* W(110), with half a layer of O in threefold hollows (2×1), N atom (in H3N2; bonded to H and N, and to 2 W of the surface) of the adsorbed product of the step N2H4 → NHNH2* + H* (N2H4 dissociates at a bond to H), coverage 0.88 per nm²: r2SCAN ΔSCF on r2SCAN+rVV10 geometries (remark: not checked against measurements; the product may have lower forms) core-level N 1s binding-energy shift (relative to N bonded to 2 H and N in gaseous N2H4, after adding the adsorbate-free surface's work function) -1.37 eV, initial-state part of the N 1s shift (relative to N bonded to 2 H and N in gaseous N2H4, after adding the adsorbate-free surface's work function) 2.53 eV, final-state (screening) part of the N 1s shift (relative to N bonded to 2 H and N in gaseous N2H4, after adding the adsorbate-free surface's work function) -3.90 eV
* 3C-silicon carbide (#216), Co dopant on a Si site, 3C polytype, charge -2, spin 3/2, about Td symmetry, nucleus: Co with 4 C at 2.02 Å, part of the defect and with the most spin: HSE06 net spin on the atom (in its Voronoi cell) 2.465 electrons, net s spin on the atom (in its PAW sphere) 0.014 electrons, net p spin on the atom (in its PAW sphere) 0.108 electrons, net d spin on the atom (in its PAW sphere) 2.244 electrons
* intermediate in the gas-phase exchange of ligands between MoH(O)2Cl and BH3 to give MoH2(O)2 and BH2Cl, singlet, whose only reacting bonds are the old Mo-Cl and the new Mo-H, off the path: PBE0-D3(BJ)//ωB97X-D3(BJ) (remark: not checked against measurements) enthalpy at 298 K relative to the separated reactants -157.6 kJ/mol
* single adatom of W at a step of type A (square microfacet) on Zr(0001): PBEsol (remark: the same calculation in r2SCAN+rVV10 missed its lab check on barriers; the adatom is metastable, as it's lower once it enters or rearranges the surface; it may sink or react before it hops) hopping barrier along the step's foot 0.822 eV
* aqueous cleavage of the Ge-Ge bond of GeH3-GeH3 (a cluster model of germanium) by NH2O⁻, 3 further explicit waters, etchant at 1 mol/L, direct path with no adduct: ωB97M-V/SMD//B3LYP-D4 (remark: this method missed its lab check) electronic energy of the reactant complex relative to the separated reactants -23.9 kJ/mol, electronic energy of the intermediate relative to the separated reactants (with the bond broken and a new group on the center) 24.2 kJ/mol, electronic energy of the second transition state relative to the separated reactants (Ge-O forms and H transfer) 74.0 kJ/mol, electronic energy of the product complex relative to the separated reactants -14.8 kJ/mol
* hydroxylated α-Al2O3(1-102) surface with 4.1 terminal and 4.1 bridging OH groups per nm², N atom (bonded to 2 C, and to Al of the surface) of intact adsorbed pyridine, coverage 0.82 per nm²: r2SCAN ΔSCF on r2SCAN+rVV10 geometries (remark: not checked against measurements) core-level N 1s binding-energy shift (relative to N bonded to 2 C in gaseous pyridine) 0.07 eV, initial-state part of the N 1s shift (relative to N bonded to 2 C in gaseous pyridine) 1.31 eV, final-state (screening) part of the N 1s shift (relative to N bonded to 2 C in gaseous pyridine) -1.24 eV
* TiTaN2 (#141), F interstitial, another low site, F next to 2 Ti and 1 Ta and 4 N, host N displaced off the lattice sites, 0.78 Å from the nearest ideal N site: RPBE on rescaled r2SCAN geometries (remark: not checked against measurements; the real crystal is probably full of vacancies, unlike this ideal one) relative energy (above r2SCAN's most stable site, which has F next to 1 Ti and 2 Ta and 4 N, host N displaced off the lattice sites; without zero-point energy) -0.02 eV
* adsorbate-free Ge(100) with tilted dimers in a p(2×2) arrangement, band of the symmetric C-H stretch of CH3 bonded to N (one mode per cell) at the reacting site after the step SiMe3(NMe2) → SiMe3* + NMe2*, 1.3 nm² cell: PBEsol (remark: the product may have lower forms) mean length of the stretching bonds 1.114 Å
* otherwise clean GaP(001) with the 2×4 mixed-dimer reconstruction, reaction AsH3(g) + Cl* → AsH2* + HCl(g) (exchange with a surface group; the molecule's H atom bonds to the surface group's Cl atom, and the rest of the molecule stays on the surface) at a surface Ga atom, a neighbouring P bears H, 2.36 nm² cell: transition-state theory on RPBE//r2SCAN+rVV10 (remark: not checked against measurements; the barrier may be largely the molecule's release from another site) log10 of the rate of crossing the barrier in s⁻¹ (from the gas at 1 Torr, per free site, 400 °C) -4.9, log10 of the rate of crossing the barrier in s⁻¹ (from the gas at 1 Torr, per free site, 550 °C) -3.6, log10 of the rate of crossing the barrier in s⁻¹ (from the gas at 1 Torr, per free site, 700 °C) -2.6
* sinoite (disilicon dinitride oxide), P dopant on a Si site paired with a B dopant on a Si site, charge -1, spin 1/2, about C1 symmetry, nucleus: N with 1 P at 1.73 Å and 2 Si at 1.73 to 1.74 Å, 1.73 Å from the atom with the most spin: HSE06 (remark: this charge is never the stable one) net p spin on the atom (in its PAW sphere) 0.032 electrons
* interstitial H near the interface of SiO2 on Si(001), 0.4 Å into the amorphous SiO2 from interface 1, bonded to 1 O at charge +1, bonded to 1 Si at charge -1: HSE06 (remark: one site in one model) net spin moment (charge state +1) 0.00 μB, length of the H atom's shortest bond, to O (charge state +1) 0.968 Å, intrinsic atomic orbital (IAO) charge of the H atom (charge state +1) 0.46 e
* the transition state of the gas-phase protolysis VCl4 + (CH3)2NNH2 → V(CH3N(CH3)NH)Cl3 + HCl, doublet path: ωB97X-D3(BJ) V-Cl distance (breaking bond) 2.98 Å, V-Cl Mayer bond order (breaking bond) 0.27, H-N distance (breaking bond) 1.30 Å, H-N Mayer bond order (breaking bond) 0.35, V-N distance (forming bond) 1.96 Å, V-N Mayer bond order (forming bond) 1.25
* Cl on N's site beside Cl on N's site in free-standing monolayer h-BN: dielectric-dependent range-separated hybrid r2SCAN (remark: the same atoms are lower as another defect; the conduction band edge is a weakly bound state; an unsure charge correction; such values missed their lab check) transition level below conduction band (+2/+1) 6.91 eV
* the reaction RuCl2(CO)3* + Al* → RuCl(CO)3* + AlCl* on Al/Ru-terminated RuAl(110): r2SCAN+rVV10//rev-vdW-DF2 (remark: the same calculation in rev-vdW-DF2 missed its lab check; the slab's lower magnetic state isn't used) activation barrier from the separately adsorbed reactants 0.59 eV
* amorphous phase of In-Ga-Zn-O with 2:1:3 cation stoichiometry, O atom (bonded to 1 In and 2 Zn; 2.81 Å from the defect) at interstitial H (charge -1; as a hydroxyl; nearest metals Zn at 2.2 Å, In at 2.4 Å, In at 2.6 Å, Zn at 2.7 Å and Zn at 2.8 Å): r2SCAN (remark: not checked against measurements; a learned potential made the glass; it may ionize in a larger cell; metals trap two of the electrons, and in HSE06 such forms are almost never as stable as charge +1; without the cell's charged background, about 0.2 eV higher per unit of positive charge; with the core hole its sign may differ) initial-state O 1s binding-energy shift (relative to its element's mean in the defect-free film) -0.60 eV, initial-state O 1s binding-energy shift (relative to the same atom without the defect) -0.27 eV
* a shorted capacitor of polar (Pca21) Hf0.5Zr0.5O2 (001) between Ti-ended TiN(111) electrodes, 8 cation planes thick, ordered alloy, rock-salt TiN strained to fit the film, abrupt single-domain model, polarization counted from cubic fluorite, with La in place of all the outermost cations and 1/2 O removed for each outermost cation at its top interface, polarized toward the top interface: LDA on r2SCAN+rVV10 geometries (remark: not checked against measurements; sensitive to spin) out-of-plane electric field in the film (negative if it opposes the polarization) 0.5 MV/cm
* beta-Si3N4 (P63/m), Hf on Si's site next to a vacancy of N, on the N site with 3 Si neighbours at a mean 1.73 Å, net spin 0 μB at charge -1 and 1 μB at charge -2, in a metastable form at charge -2: DD-r2SCAN (remark: such values missed their lab check) relaxation energy (charge -1, from the geometry of charge -2) 0.70 eV, Huang Rhys factor (charge -1, from the geometry of charge -2) 13, effective phonon energy (charge -1, along the -1/-2 configuration coordinate) 45 meV, relaxation energy (charge -2, from the geometry of charge -1) 0.68 eV, Huang Rhys factor (charge -2, from the geometry of charge -1) 12, effective phonon energy (charge -2, along the -1/-2 configuration coordinate) 45 meV
* lithium- and silicon-codoped wurtzite AlN, with 2.08% and 4.17% of cation sites occupied, respectively, stress-free, one quasi-random Al45Si2LiN48 cell, lowest unconstrained path found for polarization reversal in 48 formula units: HSE06 on r2SCAN+rVV10 geometries computed band gap (at the transition state) 4.67 eV
* the reaction SiH2I2* → SiHI2* + H* on Ru/Si-terminated CsCl-type RuSi(110) precovered with 5.1 I per nm², 0.97 nm² cell: RPBE//rev-vdW-DF2 (remark: the layer rearranges into a higher form than its reference, and a lower one may exist) reverse activation barrier from the separately adsorbed products 0.63 eV
* ferroelectric lithium tantalate (#161), Nb dopant on a Ta site: r2SCAN with HSE06 band edges (remark: the carriers may be the host's own; a charge may not be stable; a further charge may be stable) highest stable charge 3 e
* the gas-phase protolysis Pt(CH3)2(NH2)Cp + NH3 → Pt(CH3)(NH2)2Cp + CH4: transition-state theory with Eckart tunneling on PBE0-D3(BJ)//ωB97X-D3(BJ) (remark: the same calculation in ωB97M-V missed its lab check on rates) log10 of the rate constant in cm³ molecule⁻¹ s⁻¹ (100 °C, high-pressure limit) -35.6, log10 of the rate constant in cm³ molecule⁻¹ s⁻¹ (200 °C, high-pressure limit) -31.1, log10 of the rate constant in cm³ molecule⁻¹ s⁻¹ (300 °C, high-pressure limit) -28.1, log10 of the rate constant in cm³ molecule⁻¹ s⁻¹ (400 °C, high-pressure limit) -26.0
* interstitial H in amorphous In-Zn oxide (In:Zn = 1:3): HISS (remark: a learned potential made the glass; not checked against measurements) standard deviation over sites of the lowest single-hop barrier (charge +1, the proton moves to another O) 0.22 eV
* [Ru(C2HO4)(H2O)5]⁺(aq), octahedral, singlet, ligand bound by 1 carboxyl O, protonated at carboxyl O; ligand, in any protonation state: oxalate: B3LYP-D4/C-PCM with no outer waters bond length from Ru to the ligand's carboxyl O 2.072 Å, shortest bond length from Ru to water 2.132 Å, longest bond length from Ru to water 2.150 Å
* reaction Zn(C2H5)2* → Zn(C2H5)* + C2H5* on Ir(111) precovered with 2.5 Me-amd per nm², 1.61 nm² cell, Me-amd: N,N'-dimethylacetamidinate: RPBE//rev-vdW-DF2 (remark: an adsorbed state may be short-lived; the saddle is mainly another motion than the bond's breaking; the reactant is unbound in this method, so this means little) activation barrier from the adsorbed reactant 0.01 eV